Calculated properties

With PBEsol, we obtain for B2AsP [P-4m2] (2/2 superlattice) a hole effective mass (harmonic mean over directions) of 0.254 m_e and a median energy of optical transitions of 5.716 eV.

Calculations on Y2CS [R3m] with r²SCAN yield a hole effective mass (harmonic mean over directions) of 0.444 m_e.

With PBEsol+D3(BJ), we obtain for MgSiAsP [I2_12_12_1] (1/1 superlattice) a hole effective mass (harmonic mean over directions) of 0.284 m_e.

Calculations on zinc-blende ZnSe [F-43m] with r2SCAN+D3(BJ) yield a hole effective mass (harmonic mean over directions) of 0.281 m_e. Measurements on ZnSe (F-43m) find a hole mass of 0.6 m_e (density-of-states).

With r²SCAN, we obtain for LaAgCdP2 [P3m1] a hole effective mass (harmonic mean over directions) of 0.281 m_e.

Calculations on ScAgCdP2 [P3m1] with BEEF-vdW yield a hole effective mass (harmonic mean over directions) of 0.186 m_e.

Calculations on CsGdSeS [P2/c] (2/2 superlattice) with PBEsol yield a hole effective mass (harmonic mean over directions) of 0.456 m_e, a G_Hill of 23.55 GPa, a Young's modulus E in the Hill approximation of 59.03 GPa, a maximum local spin moment of 6.926 μ_B, a Poisson's ratio from the Hill-averaged bulk and shear moduli of 0.254 and a longitudinal sound speed in the polycrystalline material of 3.599 km/s.